formula	system	functional	remark	result
low-density a-InGaZnO<sub>4</sub> model with ρ = 5.24 g·cm⁻³	O atom (bonded to 2 Ga and 1 Zn; 3.70 Å from the defect) at an O vacancy holding one H (charge -1; as H on metal; the missing O was bonded to 2 In and 2 Zn; nearest metals In at 1.7 Å, Zn at 1.8 Å, In at 2.1 Å, Zn at 2.3 Å and Ga at 3.4 Å)	r²SCAN	such values missed their lab check; a learned potential made the glass; it may ionize in a larger cell; metals trap two of the electrons, and in HSE06 such forms are almost never as stable as charge +1	nuclear quadrupole coupling constant C_Q of ¹⁷O 4.37 MHz; asymmetry parameter of the nuclear quadrupole interaction 0.68
CH<sub>3</sub>C(C)CHC(C)CH<sub>3</sub>(ads) on O-precovered Ru(0001) with an O areal density of 9.8 × 10^14 cm⁻²	periodic surface cell of 1.02 square nanometres	rev-vdW-DF2	this method missed its lab check on clean surfaces	formation energy ΔE<sub>f</sub> with respect to gaseous CH<sub>4</sub> and H<sub>2</sub> 6.06 eV; adsorption energy difference from the bare surface (positive if weaker) 1.42 eV
an isolated pair of neutral Se and Re atoms	lowest electronic state found, relative to the separate atoms	scalar-relativistic Hartree-Fock	not checked against measurements; lacks spin-orbit coupling, which matters here	pair potential V(r) at r = 1.6 Å 14.26 eV; pair potential V(r) at r = 1.8 Å 4.373 eV; pair potential V(r) at r = 2 Å 0.313 eV; pair potential V(r) at r = 2.2 Å -1.023 eV
Al<sub>2</sub>O<sub>3</sub> (amorphous, 7.2 surface F per nm²)	C atom (bonded to O, and to Al of the surface) of intact adsorbed CO, surface concentration Γ = 0.90 nm⁻²	r²SCAN+rVV10	one small patch, and a learned potential made the glass; the surface is metastable, as it has a lower form	bond distance R(C–O) 1.12 angstrom; distance from adsorbate C to the bonded surface Al atom 2.22 angstrom; height relative to the topmost heavy atom of the surface before adsorption 0.3 angstrom